First-principles data

Task: estimate the r2SCAN result for F at the Σ5 (210)[001] symmetric tilt grain boundary in fcc Au (substituting on the most open Au site, one solute atom per 0.76 nm²) (remark: this method missed its lab check).
Answer: impurity segregation energy with respect to the substitutional position in bulk Au (negative = attractive) -0.06 eV